ZnWO4 (space group P2/c) by RPBE (remark: it relaxed far from the starting structure; of the electrons alone, at long wavelengths) => index of refraction 1.93, Δn 0.489; vs measured: refractive index 2.2
LaPO4 (space group P21/c) by HSE06+D3 (remark: of the electrons alone, at long wavelengths) => index of refraction 1.79, Δn 0.0551; vs measured: refractive index 1.84 (monazite, at 589 nm, greatest principal value)
AlPrO3 (space group R-3c, no. 167) by DFT-r2SCAN (remark: of the electrons alone, at long wavelengths) => index of refraction 2.07, Δn 0.0214